First-principles data

According to HSE06 hybrid DFT, K2MgH4 (I4/mmm, no. 139) has a theoretical smallest direct gap of 4.932 eV.
According to r2SCAN meta-GGA, Zr2MoAu (Fm-3m) (+2% biaxial strain in the (001) plane) has a D_calc of 10.18 g/cm3, an average distance from each atom to its closest neighbor of 2.932 angstrom, a shortest Au nearest-neighbour distance of 2.932 angstrom, a distance from gold to the furthest atom in its first coordination sphere of 2.932 angstrom and a strain component in the direction normal to (001) of -2.256 %.
According to WC, KYS2 (R-3m, no. 166) (+2% (11-20) biaxial strain) has a lowest optical phonon frequency at Γ (imaginary shown as negative) of 95.00 cm⁻¹.
At the DFT (PBEsol) level, AgYGaSn (Pmmm) shows a theoretical band gap of 0.00 eV.
According to HISS, Ti3BC3 (P4/mmm, no. 123) has an average volume per atom of 9.7 Å3/atom.
According to HSE06 hybrid DFT, Pt5Ge (C2/m, no. 12) has an enthalpy of formation of -0.24 eV per atom.
At the r2SCAN meta-GGA level, Rh10SnPb (C2/m, no. 12) (-2% uniaxial deformation along [100]) shows a mean density of states in a window of roughly ±0.4 eV centred on E_F of 1.168 states/eV per atom, an E_strain of 3.763 meV atom⁻¹ and an axial stress under uniaxial loading (tensile positive) of -4.105 GPa.
According to M08-HX, AlNbO4 (I-4m2, no. 119) (+1% (001) biaxial strain) has a theoretical band gap of 6.17 eV.